Calculated properties

According to r²SCAN, Mn2AuGe2 [No. 51] has a Mn 3d partial density of states at the Fermi level per eV per Mn atom of 0.44, an Au 5d partial density of states at the Fermi level per eV per Au atom of 0.094, a Ge 4s partial density of states at the Fermi level per eV per Ge atom of 0.046 and a Ge 4p partial density of states at the Fermi level per eV per Ge atom of 0.30.

According to r²SCAN, Ti2NbMo3 [No. 74] has a Ti 3d partial density of states at the Fermi level per eV per Ti atom of 1.37, a Nb 4d partial density of states at the Fermi level per eV per Nb atom of 0.67 and a Mo 4d partial density of states at the Fermi level per eV per Mo atom of 1.40.